Simulation summary

C6Br6 [P21/c], +0.75% isotropic strain within the (100) plane | r²SCAN+D3(BJ)-ATM+SOC | effective mass of electrons 0.66 m_e
GeSnSTe [R3m] | DFT-PBEsol (remark: doubtful: the gap is so narrow that the bands may be inverted) | effective mass of electrons 0.12 m_e
K2I3BrF2 [I4mm] | DFT-PBEsol | effective mass of electrons 0.34 m_e
orthorhombic barium disilicide, +0.75% isotropic strain within the (010) plane | DFT-r2SCAN | effective mass of electrons 0.41 m_e
NaBrF2 [R-3m] | GLLB-SC (remark: doubtful: the differences between the cells may be largely numerical noise or rounding) | effective mass of electrons 1.16 m_e
zirconium molybdate [P-3m1], +1% [1-100] uniaxial strain | AK13 | effective mass of electrons 0.97 m_e
La2Hf2O5Se2 [I4/mmm], +0.75% isotropic strain within the (001) plane | DFT-PBEsol | effective mass of electrons 0.58 m_e
monoclinic zirconia [P21/c], shear strain of +1.5% between the [010] and [100] directions | DFT-PBEsol | effective mass of electrons 1.41 m_e
CsRbZnFeH6 [P3m1] | N12-SX | effective mass of electrons 1.04 m_e
InAl3P2SbAs [Cm], -1% isotropic strain within the (100) plane | DFT-PBEsol (remark: doubtful) | effective mass of electrons 0.14 m_e
Pb2CdSnS4 [R-3m] | DFT-PBEsol (remark: doubtful: the gap is so narrow that the bands may be inverted) | effective mass of electrons 0.15 m_e
In2Ga3P4Sb [Cm], +2.4% uniaxial strain along [010] | DFT-PBEsol | effective mass of electrons 0.06 m_e
In3Se2S [P3m1] | optB88-vdW | effective mass of electrons 0.11 m_e
CsKPdSe2 [Imm2] | TASK | effective mass of electrons 0.95 m_e
Ag2ScAlSTe3 [P1], lattice parameters set to Ag2AlGaSTe3 values | DFT-r2SCAN (remark: doubtful) | effective mass of electrons 0.76 m_e
carbon disulfide [Cmce], at 3 GPa | HLE16 | effective mass of electrons 1.31 m_e
BeMg3S4 [I-42m] | DFT-HSE06 | effective mass of electrons 0.42 m_e
LiLuNiPb [F-43m] | MS-B86bl | effective mass of electrons 0.61 m_e
Rb2SiH6 [Fm-3m] | mTASK | effective mass of electrons 0.48 m_e
SiS2-type beryllium iodide | rev-vdW-DF2 | effective mass of electrons 0.92 m_e
Mg2HgSe2Te [Cmc21] | DFT-HSE06 | effective mass of electrons 0.17 m_e
YAgSe2 [R-3m], on the lattice of ScAgSe2 | TASK | effective mass of electrons 0.68 m_e
manganese hexafluorotitanate [P-1], -3% isotropic strain within the (010) plane | DFT-HSE06 (remark: doubtful) | effective mass of electrons 5.69 m_e
C18H16N2O4 [P-1], -2% isotropic strain within the (100) plane | DFT-r2SCAN (remark: doubtful) | effective mass of electrons 3.72 m_e
scandium niobate [Cmmm], +1.6% [100] uniaxial strain | DFT-PBEsol | effective mass of electrons 0.80 m_e
Cs2NiBrCl5 [I4mm], +2.4% isotropic strain within the (001) plane | DFT-PBEsol (remark: doubtful) | effective mass of electrons 0.97 m_e
CdZn2HgSe4 [I-4] | DFT-PBEsol | effective mass of electrons 0.04 m_e
chlorothiazide form I (C7H6ClN3O4S2), +1.5% biaxial strain parallel to (001), zero out-of-plane strain | rVV10 (remark: doubtful: the k-points may have missed a band edge, or a crossing of bands) | effective mass of electrons 5.14 m_e
C5H3BrN2Te2 [P1], at 4 GPa | rVV10 | effective mass of electrons 0.21 m_e
CaSn2Se3 [P-3m1] | DFT-r2SCAN | effective mass of electrons 0.19 m_e
bismuth niobate [I41/amd] | MS0 | effective mass of electrons 0.51 m_e
Cs3PO2S2 [Imm2] | DFT-r2SCAN | effective mass of electrons 0.45 m_e